Computed values

* rhombohedral Zn$_{3}$S$_{2}$Se (R3m), (0001)-plane biaxial strain: +1.5%: SevenNet-l3i5+D3(BJ) (machine-learned potential) cell volume per atom 21.0 A^3/atom
* rhombohedral BiAlZn$_{2}$O$_{6}$ (R3), (11$\bar{2}$0)-plane biaxial strain: -2%: r2SCAN cell volume per atom 10.6 A^3/atom
* trigonal Sn$_{3}$NbS$_{8}$ (P$\bar{3}$m1): r2SCAN+rVV10 a-axis length 7.313 Å, c lattice constant 5.871 Å, density ρ 4.308 g/cm^3, mean nearest-neighbour (NN) spacing 2.525 Å
* La2AlSi (Amm2): PBEsol Hill-averaged Poisson ratio 0.327, polycrystalline P-wave velocity 4.068 km/s, transverse elastic wave velocity in the polycrystal 2.062 km/s, elastic Debye temperature θ$_{D}$ 231.3 K
* Y3Zn2CdIn6 (C2/m): MACE-MPA-0 (machine-learned potential) bulk modulus B 55 GPa
* α-cobalt (P6$_{3}$/mmc): PBEsol a-axis length 2.458 Å, c lattice constant 3.966 Å, density ρ 9.435 g/cm^3, mean nearest-neighbour (NN) spacing 2.438 Å, min. Co–1NN distance 2.438 Å, longest Co bond length in the first coordination shell 2.458 Å; vs measured: a = 2.507 Å (hcp, bulk), density 8.85 g/cm³ (hcp, 298 K)
* tetragonal Ni$_{2}$PdRhGe$_{2}$ (P4mm): PBEsol cell volume per atom 13.0 A^3/atom
* tetragonal Al$_{5}$CuZr (P4/mmm): HSE06 cell volume per atom 16.7 A^3/atom
* NaAlSnO4 (I-4): HSE06 cell volume per atom 15.8 A^3/atom
* 6H-SiC (P63mc), +1.6% biaxial strain in the (0001) plane: DD-PBE0 theoretical smallest direct gap 4.071 eV; vs measured: unstrained SiC (cubic, F-43m): smallest direct gap 6.0 eV (300 K)
* hexagonal LaFCl$_{2}$ (P6$_{3}$/mmc): rVV10 (remark: without LO-TO splitting) highest Γ-point phonon frequency 332 cm-1
* trigonal TiMoHfN$_{3}$ (P$\bar{3}$m1): PET-OMAD-S (machine-learned potential) shear modulus (VRH average) 89.39 GPa, Young's modulus (Voigt–Reuss–Hill average) 240.9 GPa, elastic stiffness coefficient c$_{11}$ 357.7 GPa, elastic stiffness coefficient c$_{12}$ 181.0 GPa, elastic stiffness coefficient c$_{13}$ 240.2 GPa, elastic stiffness coefficient c$_{33}$ 340.6 GPa
* β-mercury sulfide, uniaxial strain ε = -0.5% along [001]: r2SCAN lowest Γ-point phonon frequency excluding acoustic modes (imaginary reported as negative) 156.7 cm-1
* monoclinic GaBAsSb (Cc): LDA (remark: without LO-TO splitting) highest Γ-point phonon frequency 596 cm-1
* MoSn3S6Se2 (C2/m): HSE06 theoretical VBM–CBM gap 0.00 eV
* tetragonal CdAg$_{2}$SiSe$_{4}$ (I$\bar{4}$2m), uniaxial strain ε = -0.5% along [001]: B3LYP+SOC cell volume per atom 27.3 A^3/atom
* hexagonal ZrK$_{2}$H$_{6}$ (P$\bar{6}$2m): LDA (remark: doubtful: it includes the strain energy of another functional's geometry) formation energy per atom -0.51 eV/atom
* cubic TaHfBa$_{2}$O$_{6}$ (Fm$\bar{3}$m): PBEsol bulk modulus B 182 GPa
* hexagonal Ta$_{4}$C$_{2}$PS (P$\bar{6}$m2): PBEsol elastic stiffness coefficient c$_{33}$ 382.2 GPa, elastic stiffness coefficient c$_{44}$ 153.4 GPa, Hill-averaged Poisson ratio 0.277, polycrystalline P-wave velocity 5.669 km/s, transverse elastic wave velocity in the polycrystal 3.149 km/s, elastic Debye temperature θ$_{D}$ 441.1 K
* tetragonal FeO$_{2}$ (iron dioxide) (P4$_{2}$nm), uniaxial strain ε = +1.6% along [100]: PBE0 maximum spin magnetic moment on a single atom 1.877 μB
* BaZnTe2O7 (Ama2), -3% equibiaxial strain in (001): r2SCAN+D3(BJ)+SOC strain energy per atom 17.44 meV/atom, ⟨σ$_{∥}$⟩ (tension positive) -6.939 GPa
* orthorhombic Ru$_{2}$MoW$_{3}$ (Cmmm): PBEsol lowest Γ-point phonon frequency excluding acoustic modes (imaginary reported as negative) -56.41 cm-1
* GaB2N2P (I-4m2): r2SCAN cell volume per atom 9.6 A^3/atom
* tetragonal Au$_{4}$ZrMg$_{2}$Ge (P4/mmm), at the lattice parameters of Mg$_{2}$ZrRh$_{4}$Ge: PBEsol D(E) averaged from about 0.2 eV below to about 0.2 eV above E$_{F}$ 0.417 states/eV per atom